r²SCAN with spin–orbit coupling predicts that Sb2TeS2 (R-3m) (remark: The undoped crystal's own electrons and holes change the coefficient by 10 μV/K or more up to 10¹⁸ per cm³ at 600 K and up to 10¹⁹ at 900 K, and the second set's often at heavier doping and lower temperature too. Those values, of which some even have their sign reversed, hang on the gap, and on giving electrons and holes the same relaxation time. r2SCAN usually makes a gap too narrow. HSE06 gives these bands a gap of 1.08 eV) has an intrinsic carrier concentration at 600 K of 5.4e+16 per cm³ and an intrinsic carrier concentration at 900 K of 1.8e+18 per cm³.
r²SCAN with spin–orbit coupling predicts that monoclinic Cu<sub>2</sub>SiS<sub>3</sub> has an intrinsic carrier concentration at 900 K of 9.8e+15 per cm³.
HSE06 with spin–orbit coupling gives tetragonal MgHgSi<sub>2</sub>As<sub>4</sub> (I-4) an intrinsic carrier concentration at 900 K of 3.3e+15 per cm³.
r²SCAN with spin–orbit coupling predicts that CuPt-ordered In2AsP (R3m) (remark: The undoped crystal's own electrons and holes change the coefficient by 10 μV/K or more up to 10¹⁸ per cm³ at 600 K and up to 10¹⁹ at 900 K, and the second set's often at heavier doping and lower temperature too. Those values, of which some even have their sign reversed, hang on the gap, and on giving electrons and holes the same relaxation time. r2SCAN usually makes a gap too narrow. HSE06 gives these bands a gap of 0.74 eV) has an intrinsic carrier concentration at 300 K of 1.9e+14 per cm³, an intrinsic carrier concentration at 600 K of 6.1e+16 per cm³ and an intrinsic carrier concentration at 900 K of 6e+17 per cm³.
HSE06 with spin–orbit coupling predicts that CaBi2Se4 (R-3m) has an intrinsic carrier concentration at 300 K of 5.6e+13 per cm³, an intrinsic carrier concentration at 600 K of 5.8e+16 per cm³ and an intrinsic carrier concentration at 900 K of 8.8e+17 per cm³.
r²SCAN with spin–orbit coupling gives monoclinic AuBS<sub>2</sub> (C2/c) an intrinsic carrier concentration at 900 K of 1.6e+16 per cm³.
r²SCAN with spin–orbit coupling predicts that cubic mercury(II) fluoride (Fm-3m) (remark: The undoped crystal's own electrons and holes change the coefficient by 10 μV/K or more up to 10¹⁸ per cm³ at 900 K, and the second set's often at heavier doping and lower temperature too. Those values hang on the gap, and on giving electrons and holes the same relaxation time. r2SCAN usually makes a gap too narrow. HSE06 gives these bands a gap of 2.48 eV) has an intrinsic carrier concentration at 600 K of 2.2e+15 per cm³ and an intrinsic carrier concentration at 900 K of 1.6e+17 per cm³.
r²SCAN with spin–orbit coupling predicts that Ba2ZnBiAs (P21/m) (remark: The undoped crystal's own electrons and holes change the coefficient by 10 μV/K or more up to 10¹⁸ per cm³ at 600 K and up to 10¹⁹ at 900 K, and the second set's often at heavier doping and lower temperature too. Those values hang on the gap, and on giving electrons and holes the same relaxation time. r2SCAN usually makes a gap too narrow. HSE06 gives these bands a gap of 0.57 eV) has an intrinsic carrier concentration at 300 K of 7.3e+15 per cm³, an intrinsic carrier concentration at 600 K of 1.1e+18 per cm³ and an intrinsic carrier concentration at 900 K of 8.1e+18 per cm³.
r²SCAN with spin–orbit coupling gives PtN2 (Pa-3) an intrinsic carrier concentration at 900 K of 1.4e+16 per cm³.
HSE06 with spin–orbit coupling predicts that chalcopyrite magnesium germanium arsenide has an intrinsic carrier concentration at 900 K of 2e+15 per cm³.
r²SCAN with spin–orbit coupling predicts that rhombohedral CdGaAsS (R3m) (remark: The undoped crystal's own electrons and holes change the coefficient by 10 μV/K or more up to 10¹⁸ per cm³ at 900 K, and the second set's often at heavier doping and lower temperature too. Those values hang on the gap, and on giving electrons and holes the same relaxation time. r2SCAN usually makes a gap too narrow. HSE06 gives these bands a gap of 1.30 eV) has an intrinsic carrier concentration at 600 K of 1e+15 per cm³ and an intrinsic carrier concentration at 900 K of 4.4e+16 per cm³.
HSE06 with spin–orbit coupling gives trigonal SrAl<sub>2</sub>Ge<sub>2</sub> (P-3m1) an intrinsic carrier concentration at 300 K of 2.8e+19 per cm³, an intrinsic carrier concentration at 600 K of 5.1e+19 per cm³ and an intrinsic carrier concentration at 900 K of 8.5e+19 per cm³.